r2SCAN meta-GGA gives copper zinc gallium sulfide (Cu$_2$ZnGaS$_4$) (No. 121) (remark: metallic, and in good metals electrons carry most of the heat) a bulk over shear modulus of 2.71, a longitudinal sound speed of 5.35 km/s, a transverse sound speed of 2.66 km/s, a mean sound speed of 2.99 km/s, a Debye temperature of 336 K and a minimum lattice thermal conductivity of 0.85 W/(m K). r2SCAN meta-GGA gives Hf4ZnC2As (P-6m2) an interband ε2 (0.5 eV) of 25, an interband ε2 (0.75 eV) of 30, an interband ε2 (1 eV) of 41, an interband ε2 (1.25 eV) of 21, an interband ε2 (1.5 eV) of 8.8 and an interband ε2 (2 eV) of 8.9. r2SCAN meta-GGA gives Ag$_3$In intermetallic (No. 194) a reflectance (450 nm) of 69 %, a reflectance (550 nm) of 67 %, a reflectance (633 nm) of 72 % and a reflectance (650 nm) of 75 %. r2SCAN+U+rVV10 gives sodium lead manganese bromide (NaPbMnBr$_5$) (No. 15) an electron mass (at 3° from c) of 0.50 m_e, an electron mass (at 3° from the normal to the bc plane) of 5.9 m_e and an electron mass (along b) of 12 m_e. r2SCAN with spin–orbit coupling predicts that magnesium indium telluride (MgIn$_2$Te$_4$) (No. 166) has a valence spin splitting of 0.00 meV, a valence spin splitting coefficient α of 0.00 eV Å, a conduction spin splitting of 0.00 meV and a conduction spin splitting coefficient α of 0.00 eV Å. r2SCAN meta-GGA gives TaAl$_{10}$ intermetallic (No. 227) a reflectance (450 nm) of 66 %, a reflectance (550 nm) of 65 %, a reflectance (633 nm) of 65 % and a reflectance (650 nm) of 66 %. r2SCAN meta-GGA gives Nb6MoZn (I4/mmm) an electrons per atom (filled shells, Nb 4d) of 4.3, a band centre from the Fermi level (filled shells, Nb 4d) of -1.89 eV, an electrons per atom (filled shells, Mo 4d) of 5.4, a band centre from the Fermi level (filled shells, Mo 4d) of -1.96 eV, an electrons per atom (filled shells, Zn 3d) of 9.9 and a band centre from the Fermi level (filled shells, Zn 3d) of -7.24 eV. r2SCAN meta-GGA gives ordered ScIn$_{0.5}$Al$_{0.5}$ (No. 65) a volume of 20.8 Å³/atom. r2SCAN meta-GGA gives YCo2B2 (I4/mmm) a shear modulus of 115 GPa, a Young's modulus of 276 GPa, a Poisson ratio of 0.20, a density of 6.45 g/cm³, a hydrostatic bulk modulus of 149 GPa and a universal anisotropy index of 0.37. r2SCAN meta-GGA predicts that Ni$_4$Y$_2$GeSi$_3$ (No. 115) has a resistivity times mean free path along worst axis of 17.7 ×10⁻¹⁶ Ω m². r2SCAN meta-GGA gives Sr$_2$Au$_7$Zn$_{12}$ intermetallic (No. 174) (remark: metallic, and in good metals electrons carry most of the heat) a bulk over shear modulus of 3.90, a longitudinal sound speed of 3.34 km/s, a transverse sound speed of 1.46 km/s, a mean sound speed of 1.65 km/s, a Debye temperature of 187 K and a minimum lattice thermal conductivity of 0.51 W/(m K). r2SCAN meta-GGA gives Sr3LaTa3O12 (R3m) a gap slope with pressure of 10.1 meV/GPa, a calculated gap slope with log volume of -1.48 eV, a calculated least direct gap slope with log volume of -1.48 eV and a hydrostatic bulk modulus of 146 GPa. r2SCAN meta-GGA gives niobium cobalt phosphide (Nb$_4$CoP) (No. 124) a mean interband ε2 from 800 to 2500 nm of 48. r2SCAN meta-GGA gives zirconium zinc silicide (Zr$_2$ZnSi) (No. 11) a volume of 18.4 Å³/atom. HSE06 hybrid DFT predicts that Fr2RbHgF6 (Fm-3m) has a calculated band gap of 1.06 eV. r2SCAN+rVV10 gives strontium gallium oxide (Sr$_8$Ga$_2$O) (No. 12) a nearest neighbours (Sr–O) of 2.48 Å, a nearest neighbours (Ga–Ga) of 2.62 Å and a nearest neighbours (Sr–Ga) of 3.25 Å. r2SCAN+rVV10 predicts that C$_{10}$H$_{12}$FNO$_3$ (No. 4) has a volume of 8.9 Å³/atom. r2SCAN meta-GGA gives AgCuGaF6 (C2/c) an electron density of states mass of 21 m_e, an effective density of conduction states at 300 K of 2.3e+21 per cm³, a distance to the next conduction band of its spin of 1.60 eV, a hole mass of 6.6 m_e, a hole density of states mass of 7.7 m_e and an effective density of valence states at 300 K of 5.3e+20 per cm³. r2SCAN meta-GGA gives Ag2Ga3 (Fdd2) an absorption of a small sphere in water (400 to 700 nm) of 8.4 μm²/μm³ and an absorption of a small sphere in water (700 to 1350 nm) of 2.2 μm²/μm³. r2SCAN meta-GGA predicts that LaAu$_5$Zn intermetallic (No. 119) has a formation energy of -0.54 eV/atom. r2SCAN meta-GGA gives YbFe$_2$ intermetallic (No. 194) a nearest neighbours (Fe–Fe) of 2.42 Å and a nearest neighbours (Yb–Fe) of 3.07 Å. r2SCAN meta-GGA gives lanthanum scandium zirconium oxide (LaSc$_2$ZrO) (No. 123) a quadrupole coupling size (Sc) of 11.5 MHz, a highest NQR line (Sc) of 2.34 MHz, a field gradient Vzz (Zr) of -16.5 ×10²¹ V/m², a field gradient's asymmetry (Zr) of 0.00, a quadrupole coupling size (Zr) of 70.2 MHz and a highest NQR line (Zr) of 21.1 MHz. r2SCAN+rVV10 predicts that C$_{11}$H$_{11}$F$_3$N$_2$O$_4$S (No. 2) has a mean Bader basin volume (C) of 9.5 Å³, a mean Bader basin volume (H) of 5.4 Å³, a mean Bader basin volume (O) of 17.1 Å³, a mean Bader basin volume (N) of 12.2 Å³, a mean Bader basin volume (S) of 4.9 Å³ and a mean Bader basin volume (F) of 15.1 Å³. r2SCAN+rVV10 gives C$_{20}$H$_{20}$N$_6$NiO$_{10}$ (No. 2) a nearest neighbours (C–C) of 1.37 Å and a nearest neighbours (Ni–N) of 2.02 Å.